Calculated properties

trigonal WMoSeTeS2 [P3m1] was studied in PET-OMat-S (machine-learned potential) (remark: doubtful: it includes the strain energy of another functional's geometry), where its energy of mixing from WMoSeTe3 and WMoSeS3 in the P3m1 structure equals 17.50 meV/atom.